DFT results

Crystal  Symmetry  Case  Functional  Density of states within about 0.4 eV of the Fermi energy [states/eV per atom]
tetragonal Al1 Si1 Y1  I4$_{1}$md, #109  neutral interstitial Ar, 30-atom host supercell  vdW-DF3-opt2  0.336
hexagonal Ca1 Ni4 Sn2 Sr1  P$\bar{6}$m2, #187  Zn-for-Sn substitution, dopant: Zn, 12.5%  r2SCAN  0.627